Computed values

formula; case; theory; remark; result
O vacancy near the interface of amorphous Al2O3 on one-layer MoS2; 6.2 Å into the amorphous Al2O3 from interface 1, total charge 0, reaction: the O vacancy + H2 → 2 H on its cations; HSE06+D3(BJ); "one path at one site in one model; may include a change elsewhere in the stack; the climb out of an intermediate well exceeds this barrier; more than one step, with one saddle converged; not checked against measurements"; energy barrier from the initial state to the transition state 0.16 eV
an O vacancy near the interface of SiO2 on the polar faces of 4H-SiC; 3.5 Å into the amorphous SiO2 from interface 1, the Si face, (0001), of 4H-SiC against SiO2, total charge 0, reaction: Si-Si + NH3 → Si-NH2 + H-Si; DFT-HSE06; "one path at one site in one model; the bonds that change differ from those named; more than one step, with one saddle converged; not checked against measurements"; "energy barrier from the initial state to the transition state 3.77 eV; reverse barrier 4.14 eV"
O vacancy near the amorphous SiO2/β-Ga2O3(-201) interface; 1.2 Å into the β-Ga2O3 from interface 2, total charge +1, reaction: H in the O vacancy → the vacancy + H on a nearby anion; HISS; "one path at one site in one model; not checked against measurements"; "energy barrier from the initial state to the transition state 2.36 eV; reverse barrier 0.59 eV; reaction energy 1.77 eV"
normal In-O bond in the near-interface region of Al2O3 on cation-terminated In0.5Ga0.5As(001); 0.5 Å into the amorphous Al2O3 from interface 1, the upper cation-terminated (001) face of In0.5Ga0.5As against Al2O3, total charge 0, reaction: among the atoms of In-O + HF, a step that breaks In-O and F-H and forms O-H; DFT-HSE06; "one path at one site in one model; a more direct path may be much lower; not checked against measurements"; "energy barrier from the initial state to the transition state 0.04 eV; reverse barrier 1.14 eV"
oxygen vacancy near the a-ZrO2/a-Al2O3 interface; 1.9 Å into the amorphous Al2O3 from interface 1, total charge +2, reaction: H in the O vacancy + H on a nearby anion → the vacancy + H2; HISS; "one path at one site in one model; an end point may not be fully relaxed; the reactants have a lower arrangement; not checked against measurements"; energy barrier from the initial state to the transition state 0.30 eV
V_O near the orthorhombic HfO2(100)/amorphous SiO2 interface; 1.9 Å into the amorphous SiO2 from interface 1, total charge 0, reaction: Si-Si + H2O → Si-OH + H-Si; HISS; "one path at one site in one model; the bonds that change differ from those named; not checked against measurements"; "energy barrier from the initial state to the transition state 2.37 eV; reverse barrier 1.97 eV; reaction energy 0.41 eV"
Hf2=O• dangling bond near the a-HfO2/1L WSe2 interface; 1.5 Å into the amorphous HfO2 from interface 1, total charge 0, reaction: O-H + H′2 → O-H′ + HH′; HISS; "one path at one site in one model; HSE06 and r2SCAN have different tops; not checked against measurements"; "energy barrier from the initial state to the transition state 2.07 eV; reverse barrier 1.99 eV"
a regular Si-O bond near the interface of HfSiO4 on Si(001); 0.1 Å into the Si from interface 1, the upper (001) face of Si against HfSiO4, total charge 0, reaction: Si-O + HF → Si-F + H-O; DFT-HSE06; "one path at one site in one model; an end point may not be fully relaxed; more than one step, with one saddle converged; not checked against measurements"; "energy barrier from the initial state to the transition state 1.65 eV; reverse barrier 0.09 eV"
a regular Al-O bond near the interface of amorphous Al2O3 on amorphous SiO2; 0.6 Å into the amorphous Al2O3 from interface 1, total charge 0, reaction: among the atoms of Al-O + HF, a step that breaks Al-O, Al-O, Al-F and O-H and forms Al-F, Al-F, O-H and O-H; DFT-HSE06; "one path at one site in one model; a more direct path may be much lower; not checked against measurements"; "energy barrier from the initial state to the transition state 2.56 eV; reverse barrier 2.26 eV"
an O vacancy near the interface of amorphous Hf0.5Zr0.5O2 on amorphous SiO2; 5.4 Å into the amorphous SiO2 from interface 1, total charge 0, reaction: Si-Si + H2 → Si-H + H-Si; DFT-HSE06; "one path at one site in one model; not checked against measurements"; energy barrier from the initial state to the transition state 3.38 eV
O vacancy near the interface of amorphous HfO2 on one-layer MoS2; 3.1 Å into the amorphous HfO2 from interface 1, total charge +2, reaction: among the atoms of H in the O vacancy + H on a nearby anion, a step that breaks O-H and forms Hf-H, O-H and O-H; HSE06+D3(BJ); "one path at one site in one model; a more direct path may be much lower; not checked against measurements"; "energy barrier from the initial state to the transition state 1.72 eV; reverse barrier 1.41 eV"
normal Si–Si bond in the vicinity of the Si(001)-SiO2 interface (model no. 2); 1.9 Å into the Si from interface 1, total charge 0, reaction: Si-Si + NH3 → Si-NH2 + H-Si; DFT-HSE06; "one path at one site in one model; an end point may not be fully relaxed; more than one step, with one saddle converged; the path dips below its start; not checked against measurements"; energy barrier from the initial state to the transition state 1.88 eV
In dangling bond with two P and one O back bonds near the interface between Al2O3 and In-terminated InP(001); 0.4 Å into the InP from interface 2, the lower cation-terminated (001) face of InP against Al2O3, total charge 0, reaction: In-H + H2O → In-OH + H2; DFT-HSE06; "one path at one site in one model; an end point may not be fully relaxed; not checked against measurements"; "energy barrier from the initial state to the transition state 0.87 eV; reverse barrier 1.18 eV; reaction energy -0.31 eV"
an O vacancy near the interface of GeO2 on Ge(001); 5.1 Å into the amorphous GeO2 from interface 2, total charge 0, reaction: Ge-Ge + HF → Ge-F + H-Ge; DFT-r2SCAN; "one path at one site in one model; may include a change elsewhere in the stack; not checked against measurements"; "energy barrier from the initial state to the transition state 1.22 eV; reverse barrier 2.05 eV; reaction energy -0.83 eV"
a Si dangling bond (backed by three Si) near the interface of Al2O3 on Si(001); 0.5 Å into the Si from interface 2, the lower (001) face of Si against Al2O3, total charge 0, reaction: among the atoms of Si-Cl + H2O, a step that breaks Si-Cl, Al-O and O-H and forms Si-O, Al-Cl and O-H; RPBE; "one path at one site in one model; a more direct path may be much lower; not checked against measurements"; energy barrier from the initial state to the transition state 0.48 eV
a C dangling bond (backed by three C) near the interface of SiO2 on diamond(111); 0.7 Å into the diamond from interface 1, total charge 0, reaction: C• + H2 → C-H + H; HISS; "one path at one site in one model; not checked against measurements"; "energy barrier from the initial state to the transition state 0.61 eV; reverse barrier 0.66 eV; reaction energy -0.05 eV"
intact Si–Si bond near the interface between SiO2 and relaxed Si0.5Ge0.5(001); 0.7 Å into the Si0.5Ge0.5 from interface 2, total charge +1, reaction: Si-H-Si → Si-Si + H on a nearby anion; DFT-r2SCAN; "one path at one site in one model; not checked against measurements"; energy barrier from the initial state to the transition state 1.86 eV
an In dangling bond (backed by two As and two O) near the interface of Al2O3 on In-terminated InAs(001); 1.0 Å into the InAs from interface 1, the upper cation-terminated (001) face of InAs against Al2O3, total charge 0, reaction: In• + HF → In-F + H; RPBE; "one path at one site in one model; the released atom ends up bonded, not free; an end point may not be fully relaxed; may include a change elsewhere in the stack; the path dips below its start; the reactants have a lower arrangement; a carrier stays in the bands, so the reacting atoms have another charge; not checked against measurements"; "energy barrier from the initial state to the transition state 0.24 eV; reaction energy -0.06 eV"
regular Al–O bond near the Al2SiO5/GaN(0001) interface; 1.4 Å into the amorphous Al2SiO5 from interface 1, the Ga face, (0001), of GaN against Al2SiO5, total charge 0, reaction: Al-O + H2 → Al-H + H-O; r2SCAN+rVV10; "one path at one site in one model; the bonds that change differ from those named; not checked against measurements"; "energy barrier from the initial state to the transition state 2.60 eV; reverse barrier 0.56 eV; reaction energy 2.04 eV"
an O vacancy near the interface of amorphous La2O3 on amorphous HfO2; 0.5 Å into the amorphous La2O3 from interface 1, total charge 0, reaction: the O vacancy + H2 → 2 H on its cations; RPBE; "one path at one site in one model; the start was held apart, and is no minimum; the H2 is bound to the site; a doubtful saddle; no saddle lies above both ends; not checked against measurements"; energy barrier from the initial state to the transition state 0.00 eV
Ge dangling bond backed by two Si and one Ge near the interface of SiO2 on relaxed Si0.25Ge0.75(001); 0.9 Å into the Si0.25Ge0.75 from interface 1, total charge 0, reaction: Ge-H + H2O → Ge-OH + H2; DFT-r2SCAN; "one path at one site in one model; an end point may not be fully relaxed; the reactants have a lower arrangement; not checked against measurements"; energy barrier from the initial state to the transition state 1.81 eV
O vacancy near the interface of SiO2 on the polar faces of GaN; 1.2 Å into the amorphous SiO2 from interface 1, the Ga face, (0001), of GaN against SiO2, total charge +2, reaction: H in the O vacancy + H on a nearby anion → the vacancy + H2; DFT-HSE06; "one path at one site in one model; not checked against measurements"; "energy barrier from the initial state to the transition state 0.61 eV; reverse barrier 0.70 eV; reaction energy -0.09 eV"
missing O atom near the interface of a HfO2 film on Ge(001); 0.4 Å into the amorphous HfO2 from interface 1, the upper (001) face of Ge against HfO2, total charge +2, reaction: H in the O vacancy + H on a nearby anion → the vacancy + H2; DFT-r2SCAN; "one path at one site in one model; not checked against measurements"; "energy barrier from the initial state to the transition state 1.74 eV; reverse barrier 0.94 eV; reaction energy 0.79 eV"
arsenic dangling bond backed by two gallium atoms in the vicinity of the interface of Al2O3 with arsenic-terminated GaAs(001); 0.7 Å into the GaAs from interface 1, the upper As-terminated (001) face of GaAs against Al2O3, total charge -1, reaction: As-H + H in a bond of the channel → bare As + H2; DFT-r2SCAN; "one path at one site in one model; the bonds that change differ from those named; the H2 is bound to the site; an end point may not be fully relaxed; more than one step, with one saddle converged; not checked against measurements"; energy barrier from the initial state to the transition state 1.54 eV